Calculated properties

adsorbate-free Mo (110) facet, surface Mo atom (bonded to 10 Mo, and to 2 N of the adsorbate; level with the adsorbate-free surface's top heavy atom; one of 2 alike) beside intact adsorbed N2, coverage 0.89 per nm²; RPBE ΔSCF on r²SCAN+rVV10 geometries; core-level Mo 3d5/2 binding energy (from the Fermi level, calibrated to one measured line) 227.91 eV; core-level Mo 3d5/2 binding-energy shift (relative to the substrate's own line) 0.02 eV